C2 Ga1 Mn4 Zn1(11-20) (P-6m2), d_slab = 4.3 Å; PBEsol; mean distance to the nearest neighbour 2.028 Å; distance between the film's outermost nuclei 2.876 Å; shortest distance between two atoms 1.847 Å
Br1 H3 Se1 (R3m); rev-vdW-DF2 (remark: doubtful: it relaxed to a cell whose proportions differ from the given one's by over 8%); elastic constant C44 10.33 GPa; Poisson's ratio (Hill average) 0.287